First-principles data

Yb-doped zinc-blende AlN (25% of cations replaced), unstressed, disorder represented by a single Al36Yb12N48 quasirandom cell | LDA (remark: not checked against measurements) | total energy difference with respect to the wurtzite phase: 105.6 meV per formula unit
amorphous In-Ga-Zn oxide (In:Ga:Zn = 2:1:1), O atom (bonded to 1 In and 2 Ga at 1.87 to 2.12 Å), defect-free, quenched sample 2 | r2SCAN with semicore states (remark: such values missed their lab check; a learned potential made the glass) | ¹⁷O quadrupolar coupling constant C_Q: 5.10 MHz
Si(100)-p(2×2) (clean, buckled dimers), surface Si atom (bonded to 3 Si, and to C of the adsorbate; 0.3 Å below the adsorbate-free surface's top heavy atom; one of 2 alike) beside reacted Pt(MeCp)Me3 (split into C8H13Pt (on Si) and CH3 (on Si)), adsorbate coverage of 0.85 per nm² | r2SCAN on r2SCAN+rVV10 geometries (remark: other products may be lower) | ground-state partial charge on Si from Bader analysis: 0.83 e | Bader charge of Si with the core hole (hole charge included): -0.66 e | spread of initial-state Si 2p3/2 binding-energy shifts over like sites (maximum minus minimum): 0.23 eV
SiH4 adsorbed on bare InP(110), coverage 0.68 per nm², intact | RPA+rSE@PBEsol//r2SCAN+rVV10 (remark: not checked against measurements) | adsorption energy E_ads (negative = exothermic): -0.31 eV
amorphous mixed oxide of indium, gallium and zinc in the atomic proportions 3:1:2, In atom (bonded to 6 O at 2.13 to 2.38 Å), melt-quench model no. 3, without defects | r2SCAN (remark: such values missed their lab check, which had only other elements; a learned potential made the glass) | ¹¹⁵In nuclear quadrupole coupling constant (C_Q): -98 MHz | EFG asymmetry parameter η: 0.85
baddeleyite-type HfO2, substitutional copper on the hafnium site (CuHf), charge -1, spin 1, about C1 symmetry, nucleus: Cu with 6 O at 1.92 to 2.31 Å, part of the defect and with the most spin | HSE06 (remark: transition-metal guests' couplings missed their lab check; the ground state is unsure; the orbital term is left out, and may be large) | ⁶³Cu anisotropic HFCC T with A∥ = A_iso + 2T: -19.3 MHz
acid dissociation [BF(OH)3]⁻ ⇌ [BOF(OH)2]²⁻ + H⁺ in aqueous solution | PBE0-D3(BJ)/SMD//B3LYP-D4 with 12 explicit outer waters (remark: the same calculation in ωB97M-V/SMD missed its lab check; the method's mean absolute error on like measurements is 2.2 log units) | dissociation constant (pKa, 25 °C): 16.1
cubic GaAs [F-43m], [111] tensile test under a steady hydrostatic tensile preload of 2 GPa, otherwise free to deform, stress and strain zeroed after preloading | r2SCAN | ε_trans along [1-10] at ε_axial = +1%: -0.1 % | ε_trans along [1-10] at ε_axial = +2.5%: -0.3 % | ε_trans along [1-10] at ε_axial = +5%: -0.6 % | ε_trans along [1-10] at ε_axial = +7.5%: -0.8 % | ε_trans along [1-10] at ε_axial = +10%: -0.9 % | ε_trans along [1-10] at ε_axial = +12.5%: -1.0 %
tetragonal Al2Cu [I4/mcm], migration of the boron interstitial, at the highest-energy saddle point for 3D diffusion, B coordinated by 2 Al and 2 Cu | r2SCAN | partial charge on boron from Bader analysis: -1.51 e | boron atomic volume V from Bader partitioning: 14.6 Å³
a-SiO2 slab with 4.1 surface OH per nm², tetrakis(dimethylamido)molybdenum adsorbed on a full inhibitor layer of (dimethylamino)trimethylsilane (bound by SiMe3(NMe2) + H* → SiC3H9* + C2H7N; 2.8 per nm²), cell footprint 1.45 nm², gas pressure set to 10 Pa | transition-state theory on rev-vdW-DF2//r2SCAN+rVV10 (remark: not checked against measurements; one patch of a glass that a learned potential made; the slab has a lower form; with estimated vibrations) | log10 θ_mol,eq (fractional, non-reactive) at 250 °C: -11.5
gas-phase reaction RuBr3 + NH3 → RuBr2(NH2) + HBr | ωB97M-V//PBE0-D3(BJ) (remark: not checked against measurements; the products need a change of spin; the barrier from the reactants' complex may be much higher) | Δ‡H (one step, 298 K, from separated reactants): 49.6 kJ mol⁻¹ | one-step free-energy barrier at T = 298 K and p = 1 bar, measured from the isolated reactants: 90 kJ mol⁻¹ | one-step free-energy barrier at T = 500 K and p = 1 bar, measured from the isolated reactants: 118 kJ mol⁻¹ | one-step free-energy barrier at T = 700 K and p = 1 bar, measured from the isolated reactants: 145 kJ mol⁻¹
4H-SiC, substitutional lanthanum on the carbon site (LaC), site 2b, first coordination shell 4 × Si, average site–Si distance 1.88 Å | r2SCAN with HSE06 band edges (remark: a charge may not be stable; this method missed its lab check) | highest stable charge state: 5 e